First-principles data

r2SCAN gives the (31-2) surface of V5Te8 [C2/m] a surface energy of 0.5 J/m^2.
r2SCAN predicts that the tetragonal intermetallic Co₄Al (121) surface [I4/m] has a surface energy of 2.2 J/m^2.
r2SCAN+rVV10 gives the monoclinic Cu₂CdSiTe₂Se₂ (100) surface [C2] (remark: may be polar) a surface energy of 0.8 J/m^2.
r2SCAN predicts that the (212) surface of TaRuPd2 [P4/mmm] has a surface energy of 2.4 J/m^2.
r2SCAN predicts that the (100) facet of triclinic AgNb₈Mo₃O₃₀(O₂) [P1] (remark: may be polar) has a surface energy of 0.8 J/m^2.
r2SCAN predicts that the hexagonal intermetallic Ru₅Ir (112̄2) surface [P6̄2m] has a surface energy of 3.3 J/m^2.
r2SCAN+rVV10 gives the (311) facet of cubic nickel sulfide (Ni₅S₈) [F4̄3m] (ISPIN = 1) a surface energy of 0.8 J/m^2.
r2SCAN gives the orthorhombic intermetallic Mn₅Fe₃ (021) surface [Cmmm] a surface energy of 2.1 J/m^2.
r2SCAN predicts that the B2 RhZn (100) surface has a surface energy of 2.1 J/m^2.
r2SCAN predicts that the (213) facet of tetragonal dipotassium acetylide (K₂C₂) [I4₁/acd] (remark: perhaps lowered by a distortion) has a surface energy of 0.3 J/m^2.
r2SCAN predicts that the orthorhombic intermetallic Ti₈Rh₇Al₁₅ (031) surface [Imm2] has a surface energy of 2.1 J/m^2.
r2SCAN+rVV10 gives the (110) surface of D03 Ta3W [Fm-3m] a surface energy of 3.1 J/m^2.
r2SCAN+rVV10 predicts that the (101̄1) facet of hexagonal scandium magnesium oxide (Sc₂MgO) [P6₃/mmc] has a surface energy of 1.3 J/m^2.
r2SCAN gives the tetragonal intermetallic Co₁₄Cu (001) surface [P4₂/mnm] a surface energy of 2.2 J/m^2.
r2SCAN+rVV10 gives the orthorhombic Au₂SnTeS₂ (101) surface [Imm2] (remark: perhaps lowered by a distortion) a surface energy of 0.3 J/m^2.
r2SCAN gives the monoclinic Bi₁₁AsF₃₆ (312̄) surface [C2] (remark: perhaps lowered by a distortion) a surface energy of 0.4 J/m^2.
r2SCAN+rVV10 gives the (201̄) facet of monoclinic sulfur(VI) oxide (SO₃) [P2₁/c] a surface energy of 0.1 J/m^2.
r2SCAN predicts that the monoclinic Cu₄ScAl₃(SO₄)₈ (111̄) surface [C2/m] has a surface energy of 0.4 J/m^2.
r2SCAN+rVV10 predicts that the rhombohedral intermetallic Lu₃Pt₄ (32̄1̄2) surface [R3̄] has a surface energy of 1.7 J/m^2.
r2SCAN gives the (20-1) surface of W3Al2GeSi3 [C2] a surface energy of 2.1 J/m^2.
r2SCAN gives the orthorhombic intermetallic BaMg₁₀Al₂ (012) surface [Fmmm] a surface energy of 0.8 J/m^2.
r2SCAN+rVV10 gives the monoclinic Mn₂Te₃O₈ (111) surface [C2/c] a surface energy of 0.5 J/m^2.
r2SCAN+rVV10 gives the tetragonal K₂ZnSiTe₄ (110) surface [I4̄2m] (remark: may be polar) a surface energy of 0.8 J/m^2.
r2SCAN gives the (211) facet of tetragonal strontium copper oxide (SrCu₂O₄) [I4₁/a] a surface energy of 1.3 J/m^2.
PBEsol predicts that the (210) facet of orthorhombic niobium cobalt boride (NbCoB₂) [Pnma] (ISPIN = 1) has a surface energy of 3.1 J/m^2.
r2SCAN gives the (101) facet of orthorhombic barium gallium oxide (Ba₅Ga₆O₁₄) [Cmc2₁] a surface energy of 0.8 J/m^2.
r2SCAN+rVV10 predicts that the monoclinic Zn₃Se₂S (331̄) surface [Cc] has a surface energy of 0.6 J/m^2.
r2SCAN predicts that the alpha-BaCaAlF₇ (111) surface has a surface energy of 0.5 J/m^2.
r2SCAN predicts that the rhombohedral ordered W₀.₈₇₅Mo₀.₁₂₅ (011̄2) surface [R3̄m] has a surface energy of 3.5 J/m^2.
r2SCAN gives the (101) facet of orthorhombic gadolinium lutetium oxide (GdLu₃O₆) [Ibca] a surface energy of 1.4 J/m^2.
r2SCAN predicts that the monoclinic intermetallic La₂RhAu (100) surface [P2₁/m] has a surface energy of 0.8 J/m^2.
r2SCAN+U predicts that the (101̄1) facet of hexagonal lithium nickel borate (LiNiBO₃) [P6̄] (remark: may be polar) has a surface energy of 1.0 J/m^2.